Simulation summary

## rutile GeO2 (P42/mnm), As on Ge's site next to N on O's site, charge +1, spin 1/2, about Cs symmetry, nucleus: N with 1 As at 1.88 Å and 2 Ge at 1.93 to 1.97 Å, part of the defect and with the most spin
HSE06 hybrid DFT results
¹⁴N isotropic hyperfine coupling constant: 35.3 MHz
¹⁴N anisotropic hyperfine constant b (A∥ = a + 2b): 42.5 MHz
¹⁴N nuclear quadrupole coupling constant: 3.30 MHz
η_EFG: 0.75
atomic spin population (Voronoi partitioning): 0.892 electrons
net s-electron spin within the atom's projector augmented-wave sphere: 0.024 electrons

## gas-phase ligand exchange Ru(acac)2(CO)2 + Al(CH3)3 → Ru(acac)(CH3)(CO)2 + Al(acac)(CH3)2, acac: acetylacetonate
transition-state theory with Eckart tunneling on PW6B95-D3(BJ)//ωB97X-D3(BJ) (ωB97X-V for some structures) results
remark: not checked against measurements
log10 of the high-pressure-limit rate constant (cm³ molecule⁻¹ s⁻¹) at 100 °C: -17.6
log10 of the high-pressure-limit rate constant (cm³ molecule⁻¹ s⁻¹) at 200 °C: -17.2
log10 of the high-pressure-limit rate constant (cm³ molecule⁻¹ s⁻¹) at 300 °C: -16.8
log10 of the high-pressure-limit rate constant (cm³ molecule⁻¹ s⁻¹) at 400 °C: -16.5

## amorphous In-Ga oxide (In:Ga = 1:2), In atom (bonded to 5 O; to 6 O without the defect; 2.34 Å from the defect) at an O vacancy (charge 0; the missing O was bonded to 2 In and 1 Ga; nearest metals Ga at 1.5 Å, In at 1.8 Å, In at 2.3 Å, Ga at 3.4 Å and Ga at 3.4 Å)
r2SCAN meta-GGA results
remark: such values missed their lab check, which had only other elements; a learned potential made the glass
C_Q (e²qQ/h) of ¹¹⁵In: 349 MHz
quadrupolar asymmetry: 0.84

## (101)-oriented alpha-cristobalite SiO2 with 4.9 Q3 Si-OH surface sites per nm², band of the rock of CH3 bonded to Si (mixed with the antisymmetric Si-C stretch of CH3 bonded to Si; the 2nd highest in wavenumber of 3 such; 2 modes per cell) at the reacting site before the step O-SiMe3* + MoO2Cl2 → O-MoO2Cl* + SiMe3Cl (earlier: SiMe3(NMe2) binds at O-H and loses NMe2 as HNMe2), 1.6 nm² cell
rev-vdW-DF2 results
remark: such values missed their lab check in r2SCAN+rVV10
ω_harm (intensity-weighted mean): 748 cm^-1